trigonal CdGeIrO6 (space group P-31c, no. 163) by r²SCAN -> net magnetic moment 0.0 μB per atom
c-indium(III) oxide, hafnium dopant on an indium site, site 24d at 0.28 0 0.25, in the growth that favours it most by r2SCAN with HSE06 band edges (remark: further charges may be stable; Its formation energy is below zero at every Fermi level, so either the crystal takes up this defect in bulk, or a competing phase that would limit it isn't listed) -> formation energy with Fermi level at valence band top (charge +1) -2.81 eV, formation energy with Fermi level at valence band top (charge 0) -0.24 eV
SrV2O6 (space group C2/m), O vacancy, site 4i at 0.02 0 0.68 by HSE06 (remark: further charges may be stable; The perfect crystal gains by a distortion that a defect or a carrier set off in another calculation, so it is probably unstable at 0 K, and these numbers are for the undistorted form) -> transition level above valence band (+1/0) 2.46 eV, transition level below conduction band (+1/0) 1.54 eV
orthorhombic Ga(111) on a rhombohedral GeTe(11-20) substrate by r2SCAN+rVV10 with HSE06 band edges (remark: this method failed a lab check: a barrier's change between two metals on one substrate) -> hole barrier 0.12 eV
monoclinic hafnia (space group P21/c, no. 14), tantalum dopant on a hafnium site, in the growth that favours it most by r2SCAN with HSE06 band edges -> formation energy with Fermi level at valence band top (charge +1) -3.82 eV, formation energy with Fermi level at valence band top (charge 0) 0.73 eV, formation energy with Fermi level at valence band top (charge -1) 5.75 eV, formation energy with Fermi level at valence band top (charge -2) 11.42 eV, formation energy with Fermi level at valence band top (charge -3) 17.29 eV
monoclinic GeIrS4 (space group C2/m, no. 12) by r2SCAN+rVV10 -> field gradient Vzz (Ir) -11.1 ×10²¹ V/m², field gradient's asymmetry (Ir) 0.67
As8Te9 (space group R-3m) by HSE06 + SOC -> undoped Seebeck coefficient with scattering by density of states (900 K) -9 μV/K
orthorhombic Lu2WO6 (space group P212121, no. 19), tungsten self-interstitial, in the growth that favours it most by r2SCAN with HSE06 band edges (remark: further charges may be stable; From another starting structure this defect rearranged the whole cell, so a lower form exists, its energies are upper limits, and its levels may be wrong) -> formation energy with Fermi level at valence band top (charge +6) -14.43 eV, formation energy with Fermi level at valence band top (charge +5) -12.06 eV, formation energy with Fermi level at valence band top (charge +4) -9.10 eV, formation energy with Fermi level at valence band top (charge +3) -5.81 eV, formation energy with Fermi level at valence band top (charge +2) -3.25 eV, formation energy with Fermi level at valence band top (charge +1) 0.23 eV
tetragonal BaZrN2 (space group P4/nmm, no. 129), zirconium self-interstitial, in the growth that favours it most by r2SCAN with HSE06 band edges (remark: further charges may be stable) -> formation energy with Fermi level at valence band top (charge +3) -1.99 eV, formation energy with Fermi level at valence band top (charge +2) 0.04 eV, formation energy with Fermi level at valence band top (charge +1) 2.08 eV
orthorhombic CuZnIrO4 (space group Imma, no. 74), Ir-193 Moessbauer spectrometry by r²SCAN -> quadrupole splitting (Ir) -2.95 mm/s, field gradient Vzz (Ir) -17.7 ×10²¹ V/m², field gradient's asymmetry (Ir) 0.69
CaGe2NbO7 (space group C2) by r²SCAN -> rms displacement along one axis at 0 K (Ca) 0.054 Å, rms displacement along one axis at 0 K (Ge) 0.036 Å, rms displacement along one axis at 0 K (Nb) 0.033 Å, rms displacement along one axis at 0 K (O) 0.060 Å
tetragonal Sr2TiTaO6 (space group P4/mmm, no. 123) by r²SCAN -> Neel temperature 219 K